Calculated properties

an antiparallel bilayer of CdI2-type ZnBr2 in AbC AcB stacking, sites lettered from the bottom, anions in capitals / rev-vdW-DF2 (remark: not checked against measurements; sensitive to the choice of valence shells) / vertical distance between the nearest atomic planes of adjacent layers 3.256 Å
a bilayer of GaSe-type GaInSe2 (Se-In-Ga-Se from the bottom) on SnSe2 in AbC AbbA stacking, sites lettered from the bottom, anions in capitals, strained to a common lattice / r2SCAN+rVV10 (remark: not checked against measurements) / vertical distance between the nearest atomic planes of adjacent layers 3.149 Å / electrostatic potential step Δφ across the slab (vacuum above minus below) 320.2 mV / rigid-layer shear (C) mode frequency 13.8 cm⁻¹ / rigid-layer LBM frequency 24.2 cm⁻¹ / bottom-to-top interlayer electron transfer Δn -1.24 ×10¹² cm⁻²
bilayer of PtSSe (Se-Pt-S from the bottom) on H-MoTe2 in AbA BcA stacking, registry given bottom first, anions in caps, strained to a shared lattice constant a / optB86b-vdW (remark: not checked against measurements; sensitive to the choice of valence shells) / vertical distance between the nearest atomic planes of adjacent layers 3.187 Å
ZrSSe/HfSe2 van der Waals bilayer in AbC AbC stacking, upper ZrSSe layer with Se facing HfSe2, S facing vacuum and Zr in between, registry given bottom first, anions in caps, strained to a shared lattice constant a / r2SCAN+rVV10 (remark: not checked against measurements) / vertical distance between the nearest atomic planes of adjacent layers 3.102 Å / electrostatic potential step Δφ across the slab (vacuum above minus below) 34.6 mV / rigid-layer shear (C) mode frequency 16.9 cm⁻¹ / rigid-layer LBM frequency 31.1 cm⁻¹ / bottom-to-top interlayer electron transfer Δn 1.16 ×10¹² cm⁻²
SnSSe/ZrSe2 van der Waals bilayer in AbC AbC stacking, upper SnSSe layer with Se facing ZrSe2, S facing vacuum and Sn in between, registry given bottom first, anions in caps, strained to a shared lattice constant a / rev-vdW-DF2 (remark: not checked against measurements; sensitive to the choice of valence shells) / vertical distance between the nearest atomic planes of adjacent layers 2.986 Å
HfSSe/SnS2 van der Waals bilayer in AbC AbC stacking, upper HfSSe layer with Se facing SnS2, S facing vacuum and Hf in between, registry given bottom first, anions in caps, strained to a shared lattice constant a / DFT (LDA) (remark: not checked against measurements) / vertical distance between the nearest atomic planes of adjacent layers 2.791 Å / electrostatic potential step Δφ across the slab (vacuum above minus below) 115.9 mV / rigid-layer shear (C) mode frequency 21.2 cm⁻¹ / rigid-layer LBM frequency 34.4 cm⁻¹
AP-bilayer AlTe of the GaSe type in AbbA CbbC stacking, stacking written from the bottom layer up, anion sites capitalized / r2SCAN+rVV10 / vertical distance between the nearest atomic planes of adjacent layers 3.607 Å / rigid-layer shear (C) mode frequency 12.4 cm⁻¹ / rigid-layer LBM frequency 22.1 cm⁻¹
a bilayer of ZrSSe (S-Zr-Se from the bottom) on GaSe in AbbA BaC stacking, sites lettered from the bottom, anions in capitals, strained to a common lattice / rev-vdW-DF2 (remark: not checked against measurements; sensitive to the choice of valence shells) / vertical distance between the nearest atomic planes of adjacent layers 3.138 Å
bilayer of MoSiGeN4 (N-Ge-N-Mo-N-Si-N from the bottom) on WSi2N4 in AbBcBbA BcCaCcB stacking, registry given bottom first, anions in caps, strained to a shared lattice constant a / rev-vdW-DF2 (remark: not checked against measurements) / vertical distance between the nearest atomic planes of adjacent layers 2.927 Å / electrostatic potential step Δφ across the slab (vacuum above minus below) 695.5 mV / rigid-layer shear (C) mode frequency 16.3 cm⁻¹ / rigid-layer LBM frequency 28.0 cm⁻¹
antiparallel two-layer stack with SnSe2 below, MgBr2 above and atomic planes ordered AbC AcB from the bottom up, registry given bottom first, anions in caps, strained to a shared lattice constant a / optB86b-vdW (remark: not checked against measurements; sensitive to the choice of valence shells) / vertical distance between the nearest atomic planes of adjacent layers 3.222 Å
bilayer of α-In2Se3-type In2Te3 (fourfold side down) in AbBcA BcCaB stacking, stacking written from the bottom layer up, anion sites capitalized / r2SCAN+rVV10 (remark: rough, as the gap is nearly or fully closed; a layer's own planes slip at some shifts, so it may keep its form only by symmetry) / vertical distance between the nearest atomic planes of adjacent layers 3.263 Å / rigid-layer shear (C) mode frequency 11.6 cm⁻¹ / rigid-layer LBM frequency 17.1 cm⁻¹
bilayer of α-In2Se3-type Al2Te3 (fourfold side down) in AbBcA BaAcB stacking, stacking written from the bottom layer up, anion sites capitalized / rev-vdW-DF2 (remark: not checked against measurements; rough, as the gap is nearly or fully closed; sensitive to the choice of valence shells) / vertical distance between the nearest atomic planes of adjacent layers 3.439 Å
AbC-AbC-stacked parallel MgCl2 bilayer, stacking written from the bottom layer up, anion sites capitalized / DFT (LDA) (remark: not checked against measurements) / vertical distance between the nearest atomic planes of adjacent layers 2.964 Å / rigid-layer shear (C) mode frequency 20.6 cm⁻¹ / rigid-layer LBM frequency 43.4 cm⁻¹
bilayer of ZrSSe (Se-Zr-S from the bottom) on PtSe2 in AbC AcB stacking, registry given bottom first, anions in caps, strained to a shared lattice constant a / optB86b-vdW (remark: not checked against measurements; sensitive to the choice of valence shells) / vertical distance between the nearest atomic planes of adjacent layers 3.031 Å
an antiparallel bilayer of GaSe-type AlSe on PtSe2 in AbC AccA stacking, sites lettered from the bottom, anions in capitals, strained to a common lattice / optB86b-vdW (remark: not checked against measurements; sensitive to the choice of valence shells) / vertical distance between the nearest atomic planes of adjacent layers 3.100 Å
bilayer of H-MoSeTe (Se-Mo-Te from the bottom) on H-MoSeTe (Te-Mo-Se from the bottom) in AbA BcB stacking, stacking written from the bottom layer up, anion sites capitalized / r2SCAN+rVV10 (remark: not checked against measurements) / vertical distance between the nearest atomic planes of adjacent layers 3.162 Å / electrostatic potential step Δφ across the slab (vacuum above minus below) -67.5 mV / rigid-layer shear (C) mode frequency 16.1 cm⁻¹ / rigid-layer LBM frequency 27.4 cm⁻¹ / splitting between the two highest valence bands at K 69 meV / ⟨φ⟩_top − ⟨φ⟩_bottom (layer averages of the electrostatic potential at the atoms) -65.8 mV